Simulation summary

[DD-PBE0 on HSE06 geometries] wurtzite aluminum nitride, defect pair of Hf at the Al position and Mg at the Al position, charge -1, spin 1/2, about Cs symmetry, nucleus: N with 3 Al at 1.87 to 1.89 Å and 1 Hf at 2.12 Å, 2.12 Å from the atom with the most spin: ¹⁴N nuclear quadrupole coupling constant = 0.61 MHz, spin density integrated over the atom's Voronoi cell = 0.051 electrons